r2SCAN predicts that monoclinic Ti4Ta4C7N [C2/m] (dopants on nearby sites) (remark: doubtful) has an E_int of the pair (< 0 for attraction) of 0.128 eV.
TASK gives WPt6Ni [P4/mmm] (remark: doubtful) a spin polarization P close to the Fermi level of -35.38 % and a maximum site-projected spin moment of 0.994 μB.
revTPSS gives a neutral germanium antisite on the tantalum site (14-fold site) in monoclinic Hf2Ta3Ge4 (hafnium tantalum germanide) [P21/c] (cell size N_atoms = 36) an electronic density of states near the Fermi level (within about 0.4 eV) of 0.376 states/eV per atom.
r2SCAN predicts that the (10-10) surface of Cs3F2Cl [P-3m1] (11.4 Å film) has an ionisation energy of 5.59 eV.
r2SCAN predicts that a neutral bismuth monovacancy in rhombohedral Ca-Au-Bi compound CaAuBi [R-3m] (cell size N_atoms = 24) has a mean outward displacement of first-shell atoms from the defect site of -0.079 Å and a largest displacement magnitude among host-lattice atoms of 1.204 Å.
PBEsol predicts that a neutral silver monovacancy in tetragonal Pd-Ag-Cu compound Pd2AgCu5 [I4/mmm] (32-site supercell, all Δμ = 0 relative to the elemental phases) has a defect formation enthalpy ΔHf of 1.18 eV.
PBEsol predicts that a neutral native osmium interstitial in tetragonal PbOsO3 (lead osmium oxide) [I41/amd] (cell size N_atoms = 40) has an electronic density of states near the Fermi level (within about 0.4 eV) of 0.531 states/eV per atom.
HSE06 gives a neutral niobium monovacancy in hexagonal Nb2WCN2 [P-6m2] (cell size N_atoms = 24) an electronic density of states near the Fermi level (within about 0.4 eV) of 0.152 states/eV per atom.
PBEsol gives phosphorus substituting for sulfur (3-fold site) in monoclinic Ag2Cr2SiS6 [C2/m] (1 of 18 replaced) (remark: not the ground state) a substitution energy E_sub of 1.23 eV.
LDA predicts that the (100) face of tetragonal AlZrTaO6 (aluminum zirconium tantalum oxide) [P42nm] (9.3 Å thick film) has an E_vac − E_CBM of 4.88 eV.
PBEsol gives the tetragonal Co-Pt-Cu compound CoPtCu(100) surface [I4mm] (10.6 Å thick film) a net magnetic moment μ of 0.70 μB/atom.
GAM gives hexagonal Ag-In compound Ag2In [P-62m] (remark: doubtful: the k-mesh, or the interpolation on it, may be too coarse) an electronic density of states near the Fermi level (within about 0.4 eV) of 0.292 states/eV per atom.
r2SCAN predicts that orthorhombic Pd4Te (palladium telluride) [Fdd2] has a lattice parameter along the a axis of 9.724 Å, a unit cell dimension b of 13.20 Å, a lattice parameter c of 5.164 Å, a crystal density of 11.09 g/cm^3, a mean distance to the closest neighbouring atom of 2.664 Å and an average distance d_avg from Te to the 12 nearest atoms of 2.890 Å. Experimentally, Pd4Te (primitive cubic) has a density of 11.4 g/cm³ (pycnometry).
MS1 gives cubic Nb-Mn-Fe-Al compound NbMnFeAl [F-43m] an electronic density of states near the Fermi level (within about 0.4 eV) of 0.822 states/eV per atom, a spin polarization P close to the Fermi level of -82.03 % and a maximum site-projected spin moment of 0.951 μB.
r2SCAN gives a neutral Mn-on-S antisite in BaMnS2O8 [R-3] (36-atom cell) a mean outward displacement of first-shell atoms from the defect site of 0.181 Å and a largest displacement magnitude among host-lattice atoms of 0.252 Å.
PET-MAD-S 1.6 (machine-learned potential) gives a neutral Zr vacancy in ZrPd6Zn [P4/mmm] (32-atom cell, from the pure elements) a defect formation enthalpy ΔHf of 4.86 eV.
HSE06 predicts that the (010) face of monoclinic MgCdS2 (magnesium cadmium sulfide) [Cm] (10.2 Å thick film) has a theoretical band gap of 3.41 eV.
SevenNet-l3i5 (machine-learned potential) gives platinum substituting for ruthenium (next to 3 Sb and 6 U) in hexagonal URuSb (uranium ruthenium antimonide) [P-62m] (1 of 9 replaced) a substitution energy E_sub of -0.99 eV.
LDA predicts that monoclinic Ag-In compound Ag8In3 [C2/m] has an electronic density of states near the Fermi level (within about 0.4 eV) of 0.276 states/eV per atom.
BEEF-vdW gives cobalt substituting for nickel in orthorhombic nickel trialuminide [Pmmm] (1 of 8 replaced) (remark: doubtful: it includes the strain energy of another functional's geometry) a substitution energy E_sub of 0.13 eV.
LDA gives a sheet of TiSTe [P2/m] (1 layer) an electronic density of states near the Fermi level (within about 0.2 eV) of 0.290 states/eV per atom.
r2SCAN predicts that trigonal Al5InSb6 (aluminum indium antimonide) [P31m] has a bulk modulus K of 54 GPa.
HSE06+D3(BJ) gives chlorine substituting for selenium (site 1 of 2) in trigonal TiPt2S2Se4 [P-3m1] (1 of 16 replaced) (remark: doubtful: it includes the strain energy of another functional's geometry) a substitution energy E_sub of 0.62 eV.
PBEsol+DMFT predicts that the (001) face of monoclinic NaRuPb2O6 (sodium ruthenium lead oxide) [P21/c] (12.1 Å thick film) has a largest long-lived d-shell local moment in the paramagnetic state of 1.313 μB and a largest unscreened (instantaneous) d-shell local moment of 1.979 μB.